Simulation summary

Al1 C1 O1 Y1 in P6₃mc / r2SCAN / lowest q = 0 optical phonon frequency ν_opt (minus sign if imaginary) 105.7 cm⁻¹ / orientation-averaged phonon thermal conductivity at room temperature 20.95 W m⁻¹ K⁻¹ / in-plane (⊥ c) lattice thermal conductivity at room temperature 20.96 W m⁻¹ K⁻¹ / orientation-averaged phonon thermal conductivity at room temperature for isotopically pure material 20.96 W m⁻¹ K⁻¹
GeC in P-6m2, -2% biaxial strain in the (0001) plane / r2SCAN / lowest q = 0 optical phonon frequency ν_opt (minus sign if imaginary) 100.9 cm⁻¹
SrPbFeBiO6 in F-43m / PBEsol (remark: not the ground state) / lowest q = 0 optical phonon frequency ν_opt (minus sign if imaginary) -169.6 cm⁻¹
Al2 In1 N6 Y3 in C2/m / r2SCAN+D3(BJ)-ATM / lowest q = 0 optical phonon frequency ν_opt (minus sign if imaginary) -320.8 cm⁻¹ / average electronic part of the relative permittivity 7.452 / long-wavelength refractive index n∞ averaged over polarisation directions 2.730
Ba2 La1 Nb1 O6 in R-3 / PBEsol / lowest q = 0 optical phonon frequency ν_opt (minus sign if imaginary) 31.21 cm⁻¹
LaMgSi in I41md / PBEsol / lowest q = 0 optical phonon frequency ν_opt (minus sign if imaginary) 79.57 cm⁻¹
Si7 Sn5 in Cm, under 3 GPa / r2SCAN / lowest q = 0 optical phonon frequency ν_opt (minus sign if imaginary) -31.80 cm⁻¹
F1 H4 Li5 in R-3m / r2SCAN+D3(BJ) / lowest q = 0 optical phonon frequency ν_opt (minus sign if imaginary) 147.7 cm⁻¹ / average electronic part of the relative permittivity 3.327 / long-wavelength refractive index n∞ averaged over polarisation directions 1.824 / extraordinary minus ordinary refractive index -0.070
S1 Ti1 in P-6m2 / r2SCAN / lowest q = 0 optical phonon frequency ν_opt (minus sign if imaginary) 322.8 cm⁻¹
C3 Hf2 Mo1 in P3m1 / HSE06 / lowest q = 0 optical phonon frequency ν_opt (minus sign if imaginary) 58.95 cm⁻¹
γ-CsPbI₃ in Pnma, -0.8% uniaxial strain parallel to [100] / HSE06 / lowest q = 0 optical phonon frequency ν_opt (minus sign if imaginary) 14.82 cm⁻¹
Li1 S1 Se1 Y1 in Cmm2 / HSE06 / lowest q = 0 optical phonon frequency ν_opt (minus sign if imaginary) 38.95 cm⁻¹
Al4 Ti1 Y1 in F-43m / HISS / lowest q = 0 optical phonon frequency ν_opt (minus sign if imaginary) 161.5 cm⁻¹
In1 Nb1 Rb1 Te4 Tl1 in I222 / r2SCAN / lowest q = 0 optical phonon frequency ν_opt (minus sign if imaginary) 20.10 cm⁻¹ / average electronic part of the relative permittivity 8.435 / long-wavelength refractive index n∞ averaged over polarisation directions 2.904
Al4 Co1 Ru2 in R-3m, +1% uniaxial strain parallel to [11-20] / r2SCAN / lowest q = 0 optical phonon frequency ν_opt (minus sign if imaginary) 104.4 cm⁻¹
Al3 B1 Ga1 Sb5 in R3m / SevenNet-l3i5 (machine-learned potential) / lowest q = 0 optical phonon frequency ν_opt (minus sign if imaginary) 31.16 cm⁻¹